Calculated properties

r2SCAN meta-GGA run on As1 Br1 Cd1 S2 (C2/m) finished: ⟨d⟩ from the As site to its 5 NNs = 2.608 Å